DFT results

crystal  space group  functional  remark  net magnetic moment μ [μB per atom]
GdYCu4  Imm2  r2SCAN  -  0.00
Mg3HgTe4  I-42m  r2SCAN  -  0.00
Gd$_{3}$AlO$_{6}$  Cmc2$_{1}$  r2SCAN  the magnetic order is undecided  0.70
Bi$_{5}$Cu$_{4}$S$_{10}$  C2/m  r2SCAN+rVV10  -  0.00
Y$_{5}$Sb$_{3}$  P6$_{3}$/mcm  r2SCAN  the magnetic order is undecided  0.16
Cu$_{2}$VO$_{3}$(PO$_{4}$)  Cm  r2SCAN+U+rVV10  -  0.00
Zn$_{2}$SeS  I-42d  r2SCAN  -  0.00
ScHf3N4  Pm-3m  r2SCAN+rVV10  -  0.00
Y$_{2}$AgTl  Fm-3m  r2SCAN  -  0.00
ScHf$_{2}$Ir$_{3}$  P4/mmm  r2SCAN  -  0.00
MgBe2Te3  Cc  r2SCAN  -  0.00
MgMnO3  R-3  HSE06  -  0.00
CaLaMnNbO6  Pc  r2SCAN  -  0.00
Na$_{3}$Sr$_{3}$GaAs$_{4}$  P6$_{3}$mc  r2SCAN+rVV10  -  0.00
Rh16W7TeO48  Fmmm  r2SCAN  -  0.00
NaNd$_{5}$Se$_{8}$  I-4  r2SCAN+rVV10  4f moments left out  0.00
In$_{15}$WSe$_{16}$S$_{8}$  P1  r2SCAN+rVV10  -  0.03
TiVC$_{2}$  R-3m  r2SCAN  -  0.00
Ag16Cd7Ge8MoTe8Se24  Cm  r2SCAN+rVV10  the magnetic order is undecided  0.00
Fe$_{53}$As  R32  r2SCAN  -  2.70
CuCdAlTe$_{3}$  Cc  r2SCAN  -  0.00
Pt4Cu3  R-3m  r2SCAN+rVV10  -  0.00
Ca$_{4}$MgAl$_{2}$Si$_{3}$O$_{14}$  P1  r2SCAN  -  0.00
RaTaO2N  P4/mmm  r2SCAN+rVV10  -  0.00